{"compound": "FeCo4Ni8(001) surface", "space_group": "C2/m", "system": "10.1 Å thick", "method": "HSE06 hybrid DFT", "remark": "doubtful: it includes the strain energy of another functional's geometry", "γ_surf [J m-2]": 1.83}
{"compound": "Cd2Mg3ZnO6", "space_group": "Cm", "method": "evGW@r²SCAN", "computed VBM–CBM gap [eV]": 3.26}
{"compound": "ZrAu", "space_group": "P4/mmm", "system": "(110) surface, 10.7 Å film", "method": "LDA+SOC", "mean density of states in a window of roughly ±0.2 eV centred on E_F [states/eV per atom]": 1.243}
{"compound": "La3V2N6(101) surface", "space_group": "I4/mmm", "system": "3.8 Å thick", "method": "DFT (PBEsol)", "mean density of states in a window of roughly ±0.2 eV centred on E_F [states/eV per atom]": 0.646}
{"compound": "CaRh2B2", "space_group": "Fddd", "system": "neutral Ca on the Rh site, pure-element reservoirs, 30-atom supercell", "method": "TPSS", "remark": "doubtful: it includes the strain energy of another functional's geometry", "energy of formation [eV]": 4.34}
{"compound": "Mg3ZnO4", "space_group": "P4/nmm", "system": "(100) surface, 4.5 Å film", "method": "rVV10", "computed VBM–CBM gap [eV]": 0.25}
{"compound": "Ni2AuSn2Sb2(10-11) surface", "space_group": "R-3m", "system": "11.0 Å thick", "method": "DFT-LDA", "γ_surf [J m-2]": 0.93}
{"compound": "Rh2Pt(100) surface", "space_group": "I4/mmm", "system": "5.4 Å thick", "method": "r²SCAN+SOC", "remark": "doubtful: it includes the strain energy of another functional's geometry", "γ_surf [J m-2]": 2.49}
{"compound": "PdTi2Ge2", "space_group": "P4/mbm", "method": "PET-MAD-S 1.6 (machine-learned potential)", "formation energy per atom [eV per atom]": -0.63}
{"compound": "AsP", "space_group": "P21/m", "system": "sheet, 4 layers", "method": "MS1", "electron affinity χ [eV]": 4.33}
{"compound": "BaMo6Te6", "space_group": "P-6", "system": "neutral Te on the Mo site (site 1 of 2), pure-element reservoirs, 26-atom supercell", "method": "SevenNet-0 (machine-learned potential)", "energy of formation [eV]": 0.95}
{"compound": "La4PtSeS2", "space_group": "P2/m", "system": "neutral S vacancy (site 1 of 2), cell size N_atoms = 32", "method": "DFT (PBEsol)", "mean density of states in a window of roughly ±0.4 eV centred on E_F [states/eV per atom]": 0.716}
{"compound": "IrBiSb", "space_group": "P-1", "system": "neutral Bi on the Sb site, pure-element reservoirs, 36-atom supercell", "method": "DFT (PBEsol)", "energy of formation [eV]": 0.62}
{"compound": "magnesium aluminate spinel", "space_group": "Fd-3m", "system": "Mo incorporated on the Mg sublattice, 1 out of 8", "method": "TASK", "remark": "doubtful: the run may have ended in a false, metastable or unconverged electronic or spin state", "total spin moment per cell [μ_B]": 0.007, "highest spin magnetic moment among all atomic sites [μ_B]": 0.000}
{"compound": "ZrVI6", "space_group": "P-31m", "system": "Br substituting for I, 1 in 18", "method": "DFT-LDA", "remark": "not the ground state; doubtful: the moment doesn't fit the electron count, so bands are partly filled on this k-mesh", "total spin moment per cell [μ_B]": 8.279, "highest spin magnetic moment among all atomic sites [μ_B]": 2.627}
{"compound": "strontium dialuminate (SrAl4O7)", "space_group": "C2/c", "system": "Ag incorporated on the Sr sublattice, 1 out of 4", "method": "r2SCAN meta-GGA", "lattice constant a [Å]": 13.01, "unit-cell parameter b [Å]": 8.990, "lattice parameter c [Å]": 5.526, "avg. dopant–NN distance (7 neighbors) [Å]": 2.646, "change in average atomic volume [%]": -1.595}
{"compound": "PS2", "space_group": "P-3m1", "method": "HSE06+D3(BJ)", "mean density of states in a window of roughly ±0.4 eV centred on E_F [states/eV per atom]": 0.296}
{"compound": "Ti15In6Bi2As", "space_group": "Fmmm", "method": "HSE06 hybrid DFT", "mean density of states in a window of roughly ±0.4 eV centred on E_F [states/eV per atom]": 0.523}
{"compound": "RbH2OF(010) surface", "space_group": "Pnma", "system": "8.3 Å thick", "method": "vdW-DF3-opt2", "remark": "doubtful: it includes the strain energy of another functional's geometry", "γ_surf [J m-2]": 0.34}
{"compound": "PtN2O2", "space_group": "R-3m", "method": "r²SCAN+rVV10", "remark": "doubtful", "lattice parameter c [Å]": 23.61}
{"compound": "ordered In0.5Ga0.5BN2", "space_group": "I-42m", "system": "neutral In vacancy, pure-element reservoirs, 32-atom supercell", "method": "optB86b-vdW", "remark": "doubtful: it includes the strain energy of another functional's geometry", "energy of formation [eV]": 3.10}
{"compound": "Tl2LiMnH6", "space_group": "P-3m1", "method": "rev-vdW-DF2", "formation energy per atom [eV per atom]": 0.10}
{"compound": "Ca4BiAsO", "space_group": "Cmcm", "method": "r2SCAN meta-GGA", "CBM effective mass [m₀]": 0.27}
{"compound": "CaMo2O4", "space_group": "Imma", "system": "Cr incorporated on the Mo sublattice, 1 out of 8", "method": "DFT (PBEsol)", "remark": "doubtful", "total spin moment per cell [μ_B]": 0.206, "highest spin magnetic moment among all atomic sites [μ_B]": 2.389}
{"compound": "UAsSb", "space_group": "P4/nmm", "system": "neutral U vacancy, cell size N_atoms = 24", "method": "DFT (PBEsol)", "remark": "doubtful", "total spin moment per cell [μ_B]": 3.091}
{"compound": "InGaP2", "space_group": "Cm", "method": "GW (G₀W₀@HSE06)", "computed VBM–CBM gap [eV]": 1.93, "measured": "InGaP2 (phase not stated): band gap 1.83 eV (p-type layer in tandem cell)"}
{"compound": "Mg2Hg5Te7", "space_group": "Cm", "method": "r2SCAN meta-GGA", "lattice constant a [Å]": 8.022, "unit-cell parameter b [Å]": 4.630, "lattice parameter c [Å]": 26.53}
{"compound": "VNbO4", "space_group": "I-4m2", "system": "N incorporated on the O sublattice (next to 1 Nb and 2 V), 1 out of 20", "method": "HSEsol", "total spin moment per cell [μ_B]": 7, "highest spin magnetic moment among all atomic sites [μ_B]": 1.648}
{"compound": "Ti4Fe3Pd", "space_group": "P4/mmm", "system": "Mn incorporated on the Fe sublattice (site 1 of 3), 1 out of 12", "method": "r2SCAN meta-GGA", "remark": "doubtful", "substitution energy [eV]": 0.15}
{"compound": "RbZnInAs2", "space_group": "C2/m", "method": "HSE06 hybrid DFT", "formation energy per atom [eV per atom]": -0.44}
{"compound": "Sr2CaNbO6", "space_group": "P21/c", "system": "neutral O vacancy (site 2 of 3), 40-atom cell", "method": "r2SCAN meta-GGA", "maximum host-atom displacement [Å]": 0.363}
{"compound": "MgZrSe2", "space_group": "P6_3/mmc", "method": "r2SCAN meta-GGA", "remark": "doubtful", "m_h* (harmonic average over directions) [m₀]": 0.384}